single ruthenium adatom at the Ge-substituted A step (square microfacet) of Ru(0001), Ge in every third edge site; transition-state theory on RPBE with PBEsol's prefactor (remark: the same calculation in r2SCAN+rVV10 missed its lab check on barriers; functionals disagree on its spin; the added element's arrangement is assumed; the prefactor is assumed, and may be tenfold off); rate constant k(25 °C) per path for descent of the step by the exchange mechanism: 1300 s⁻¹; rate constant k(100 °C) per path for descent of the step by the exchange mechanism: 99000 s⁻¹; rate constant k(250 °C) per path for descent of the step by the exchange mechanism: 1.4e+07 s⁻¹; rate constant k(400 °C) per path for descent of the step by the exchange mechanism: 2.2e+08 s⁻¹
In-Zn-O in the amorphous phase (In:Zn at. ratio 1:2), O atom (bonded to 1 In and 3 Zn; 3.88 Å from the defect) at an O vacancy (charge +2; the missing O was bonded to 3 In and 1 Zn; nearest metals In at 2.2 Å, Zn at 2.2 Å, In at 2.5 Å, In at 2.5 Å and Zn at 3.2 Å); HSE06 on r²SCAN geometries (remark: such values missed their lab check; a learned potential made the glass; includes a lasting rearrangement of the glass); ¹⁷O NMR quadrupolar coupling parameter C_Q: -0.98 MHz
otherwise H-covered 3C-SiC(001)-2×1, reaction Si2H6(g) → SiH3* + SiH3* (dissociative adsorption) at the two atoms of one dimer (bare Si and bare Si), 1.52 nm² cell; r²SCAN+rVV10; length of the shorter of the two new Si–Si bonds in the product: 2.37 Å; length after reaction of the longer of the two Si-Si bonds formed: 2.37 Å
M-phase (P21/c) HfO₂ (001) film with 6 layers of metal ions and vacuum on both sides, 2×1 lateral cell (53 Å²), no adsorbates, 1 substitutional Ce at Hf sites, dopants in cation layer 1 from the surface; PBEsol on r²SCAN+rVV10 geometries (remark: not checked against measurements); doping energy per Ce atom, fluorite CeO₂ source and m-HfO₂ sink: -0.406 eV per Ce; change in vacuum-level offset upon doping (face nearer the dopants minus far face): -0.68 eV
Ta in Im-3m, interstitial Ar, most stable site, Ar next to 6 Ta, Ar taken from Ar gas; r²SCAN+rVV10 on rescaled r²SCAN geometries (remark: not checked against measurements); E_sol (no ZPE): 8.46 eV; ZPE-corrected solution energy (ZPE from r2SCAN): 8.52 eV
interstitial O in amorphous In-Ga-Zn oxide (In:Ga:Zn = 2:1:2), at a site where it rests at charge 0 as a peroxide ion, with O bonded to Zn at 2.10 Å, In at 2.20 Å, In at 2.23 Å, and O bonded to In at 2.30 Å, In at 2.41 Å, In at 2.44 Å; r²SCAN (remark: a learned potential made the glass; not checked against measurements, and a related check on crystals missed; the RPA puts such levels lower in energy; one site in one model); (0/2-) thermodynamic transition level below the conduction band edge: 0.73 eV
substitutional Ir at a top-layer Al site of the Al-terminated θ-CuAl₂(001) surface, Ir moves off-site on relaxation; rev-vdW-DF2 (remark: this method missed its lab check on pure metals; run without spin, though it may be magnetic); Ir_Al defect formation energy with chemical potentials from solid Ir and solid Al: -0.55 eV; segregation energy ΔE_seg referenced to a like site 4.7 Å beneath the surface (negative values favour this site): 0.02 eV
β-Si₃N₄, technetium-on-silicon substitution, charge +2, spin 1/2, about Cs symmetry, nucleus: Si with 4 N at 1.71 to 1.78 Å, 3.05 Å from the atom with the most spin; HSE06; Voronoi spin population of the atom: 0.010 electrons; atomic s spin population ρ_s (PAW sphere): 0.003 electrons; PAW-sphere p spin population of the atom: 0.006 electrons; integrated d spin density inside the atomic PAW sphere: 0.002 electrons
NbSi₂ in P6₂22, hexagonal, C bound to the Si vacancy, C coordinated by 3 Si; r²SCAN; Bader charge on C: -2.39 e; V_Bader(C): 14.8 Å³
bare Cu2O(111), O atom (in C11H19O2; bonded to C, and to Cu of the surface; one of 2 alike) of reacted 2,2,6,6-tetramethyl-3,5-heptanedione (enol) (split into C11H19O2 (on Cu) and H (on O)), coverage 0.81 per nm²; HSE06 ΔSCF on r²SCAN+rVV10 geometries (remark: not checked against measurements; another termination may be more stable; the surface is metastable, as it has a lower form; includes a rearrangement of the slab; other products may be lower; less sure, as electrons probably drifted into a level that the hole pulls down); core-level O 1s binding-energy shift (relative to O bonded to C in gaseous Hthd): -0.19 eV
solid Pd(C8H11O2)2 (C8H11O2 has SMILES CC(=O)C1=C([O-])CCCC1), molecular lattice, primitive orthorhombic, sp. gr. Pbca, Z = 4; r²SCAN+rVV10//rev-vdW-DF2 (remark: the same calculation in rev-vdW-DF2 missed its lab check on differences between like compounds; melting and decomposition are ignored); log10 vapour pressure (Pa) at 25 °C: -12.1; log10 vapour pressure (Pa) at 225 °C: -0.2; log10 vapour pressure (Pa) at 275 °C: 1.4; log10 vapour pressure (Pa) at 325 °C: 2.8; equilibrium sublimation temperature at p = 1 Torr: 573 K
In-Ga-O in the amorphous phase (In:Ga at. ratio 2:1), O atom (bonded to 3 In and 1 Ga; 2.47 Å from the defect) at an O vacancy with one H 2.6 Å away (charge -1; as H on metal; the missing O was bonded to 2 In and 1 Ga; the metals nearest to the vacant site are In at 1.4 Å, In at 1.9 Å, Ga at 2.2 Å, In at 3.4 Å and In at 3.4 Å); LAK on r²SCAN geometries (remark: such values missed their lab check; a learned potential made the glass; metals trap two of the electrons, and in HSE06 such forms are almost never as stable as charge +1; the sign means little, as η is near 1); ¹⁷O NMR quadrupolar coupling parameter C_Q: 1.49 MHz
clean, distorted cubic TaN(100) surface, C atom (in CH3; bonded to 3 H, and to Ta of the surface) of reacted CH3F (split into CH3 (on Ta) and F (on Ta)), θ = 0.65 nm⁻²; RPBE ΔSCF on r²SCAN+rVV10 geometries (remark: its lab check passed, but had no case like this; the thin slab distorts; the surface is metastable, as it has a lower form; the slab is probably too thin, so it may be 0.4 eV off; other products may be lower); E_B(C 1s) (E_F = 0, calibrated to one experimental line): 283.18 eV
amorphous multicomponent oxide with In, Ga and Zn cations in a mole ratio of 2:1:3, O atom (bonded to 3 Zn; 3.62 Å from the defect) at an O vacancy (charge 0; the missing O was bonded to 2 In and 1 Zn; nearest metals In at 1.7 Å, In at 2.2 Å, Zn at 2.4 Å, In at 3.0 Å and In at 3.1 Å); r²SCAN (remark: such values missed their lab check; a learned potential made the glass); ¹⁷O NMR quadrupolar coupling parameter C_Q: 5.00 MHz; quadrupole asymmetry parameter η: 0.51
amorphous In-Ga-Zn oxide (In:Ga:Zn = 3:1:1), Zn atom (neighbours O at 1.94, 1.98 and 2.08 Å; H at 1.61 Å; nearest metal Ga at 2.87 Å; 1.61 Å from the defect) at an O vacancy with one H 2.7 Å away (charge -1; as H on metal; the missing O was bonded to 2 In and 1 Ga; the metals nearest to the vacant site are In at 1.5 Å, Ga at 1.7 Å, In at 2.9 Å, Zn at 3.2 Å and In at 3.3 Å); r²SCAN (remark: such values missed their lab check; a learned potential made the glass; metals trap two of the electrons, and in HSE06 such forms are almost never as stable as charge +1; includes a lasting rearrangement of the glass; the sign means little, as η is near 1); C_Q(⁶⁷Zn): -16.8 MHz; quadrupole asymmetry parameter η: 0.89
cation–anion codoped Pca2₁ ZrO₂ (Y on 3.12% of cation sites, H on 1.56% of anion sites), zero stress, single Zr₃₁YO₆₃H SQS, single domain, axis 1 ∥ long axis, axis 3 ∥ P (fluorite reference); r²SCAN (remark: not checked against measurements); second-order elastic constant C11: 349 GPa; second-order elastic constant C22: 382 GPa; second-order elastic constant C33: 376 GPa; second-order elastic constant C23: 126 GPa; second-order elastic constant C13: 102 GPa; second-order elastic constant C12: 135 GPa